Calculated properties

SnSi₃ (space group P6̄m2, No. 187) | PBEsol | mean density of states in a window of roughly ±0.2 eV centred on E_F 0.126 states/eV per atom | Hill shear modulus 39.33 GPa | modulus of elasticity (Hill average) 100.2 GPa | elastic stiffness coefficient c11 124.1 GPa | elastic stiffness coefficient c12 57.51 GPa | elastic stiffness coefficient c13 33.14 GPa
Cr₆O (space group P3̄1m, No. 162) | r2SCAN | mean density of states in a window of roughly ±0.2 eV centred on E_F 0.970 states/eV per atom
SrN₂ (space group I4/mmm, No. 139) | HSE12 | mean density of states in a window of roughly ±0.2 eV centred on E_F 0.347 states/eV per atom | mean Fermi speed 7.072 10⁵ m/s
Ag5Sn (space group P-62m) | TM | mean density of states in a window of roughly ±0.2 eV centred on E_F 0.323 states/eV per atom
Nb₂GaC (space group R3̄m, No. 166) | HSE06 | mean density of states in a window of roughly ±0.2 eV centred on E_F 0.349 states/eV per atom | mean Fermi speed 5.986 10⁵ m/s
rock-salt ZrN (space group Fm-3m), -2.4% biaxial strain in the (111) plane | r2SCAN-L | mean density of states in a window of roughly ±0.2 eV centred on E_F 0.326 states/eV per atom | mean Fermi speed 9.805 10⁵ m/s | direction-averaged in-plane stress σ_ip (positive for tension) -11.01 GPa
C11b Cr₂Al, under uniaxial strain of -2% in the [100] direction | r2SCAN | mean density of states in a window of roughly ±0.2 eV centred on E_F 0.782 states/eV per atom | mean Fermi speed 3.016 10⁵ m/s | E_strain 5.037 meV atom⁻¹ | stress along the uniaxial loading direction (positive for tension) -6.667 GPa
Ti₂CoIr₃ (space group R3̄m, No. 166) | AM05 | mean density of states in a window of roughly ±0.2 eV centred on E_F 1.292 states/eV per atom
Sn₂C₃Si₃ (space group Cmm2, No. 35) | LDA | mean density of states in a window of roughly ±0.2 eV centred on E_F 0.315 states/eV per atom
MnCuAl (space group P4/nmm, No. 129) | r2SCAN | mean density of states in a window of roughly ±0.2 eV centred on E_F 0.622 states/eV per atom | Hill shear modulus 97.95 GPa | modulus of elasticity (Hill average) 248.9 GPa | elastic stiffness coefficient c11 282.1 GPa | elastic stiffness coefficient c12 126.6 GPa | elastic stiffness coefficient c13 149.1 GPa
GaGe₂Sb (space group I4̄2d, No. 122) | r2SCAN | mean density of states in a window of roughly ±0.2 eV centred on E_F 0.010 states/eV per atom
YbNi₂Si₂ (space group I4/mmm, No. 139), ε_biax = +1.5% in the (100) plane, all other strains zero | PBEsol | mean density of states in a window of roughly ±0.2 eV centred on E_F 1.438 states/eV per atom | E_strain 6.030 meV atom⁻¹ | direction-averaged in-plane stress σ_ip (positive for tension) 4.357 GPa
Ti₂NiPt (space group P4mm, No. 99) | PBEsol | mean density of states in a window of roughly ±0.2 eV centred on E_F 1.190 states/eV per atom | mean Fermi speed 2.430 10⁵ m/s | Hill shear modulus 54.15 GPa | modulus of elasticity (Hill average) 146.2 GPa | elastic stiffness coefficient c11 184.0 GPa | elastic stiffness coefficient c12 152.1 GPa
BiIn₃S₂Te₄ (space group R3m, No. 160), with the lattice vectors of BiSc₃S₂Te₄ | HSE06+D3(BJ) | mean density of states in a window of roughly ±0.2 eV centred on E_F 0.116 states/eV per atom
Ni₃AgN (space group Pm3̄m, No. 221), ε_biax = +3% in the (001) plane, all other strains zero | TM | mean density of states in a window of roughly ±0.2 eV centred on E_F 0.926 states/eV per atom | spin polarization near the Fermi level -34.41 % | largest on-site spin moment 0.306 μ_B | E_strain 26.68 meV atom⁻¹ | direction-averaged in-plane stress σ_ip (positive for tension) 12.25 GPa
VTaC (space group P2₁/m, No. 11), with the lattice vectors of TiTaC | PBEsol | mean density of states in a window of roughly ±0.2 eV centred on E_F 0.496 states/eV per atom | Drude ħω_p (rms average over x, y and z) 2.421 eV | (ρλ)_avg over directions 25.89 10⁻¹⁶ Ω m²